DFT results

According to r²SCAN, the (110) surface of Ba4AuAg2 [C2/m] (13.8 Å film) has an E_vac − EF of 2.33 eV.